First-principles data

Crystal, Space group, System, Functional, Result
distrontium stannate, "Cmce, orthorhombic", -, DFT-r2SCAN, lowest zone-centre optic mode frequency (negative when imaginary) 17.49 cm-1
V2MoAu, "P4/nmm, tetragonal", -, DFT-PBEsol, lowest zone-centre optic mode frequency (negative when imaginary) 61.36 cm-1; 300 K lattice-scattering resistivity in the basal plane 25.57 μΩ cm; c-axis resistivity due to electron-phonon scattering at 300 K 23.15 μΩ cm; electron-phonon interaction constant lambda 0.315; electronic mean free path at T = 300 K 7.643 nm
BaAg2SiS3Se, P1, -, DFT-r2SCAN, lowest zone-centre optic mode frequency (negative when imaginary) 38.64 cm-1
Zr4SnGe, Imma, -, PET-OMat-S (machine-learned potential), lowest zone-centre optic mode frequency (negative when imaginary) 71.97 cm-1
Cu2HgSiS4, "Pc, monoclinic", -, DFT-r2SCAN, lowest zone-centre optic mode frequency (negative when imaginary) 38.45 cm-1
In5PSb4, "Imm2, orthorhombic", -, DFT-PBEsol, lowest zone-centre optic mode frequency (negative when imaginary) 34.43 cm-1; isotropic average of the lattice thermal conductivity tensor at 300 K 7.600 W m⁻¹ K⁻¹; lattice thermal conductivity (κxx + κyy + κzz)/3 at 300 K with one isotope per element 7.622 W m⁻¹ K⁻¹
TiPd, "P4/nmm, tetragonal", -, DFT-r2SCAN, lowest zone-centre optic mode frequency (negative when imaginary) 122.7 cm-1
RuCd2, "P4/mmm, tetragonal", on the lattice of RuIn2, DFT-PBEsol, lowest zone-centre optic mode frequency (negative when imaginary) 69.49 cm-1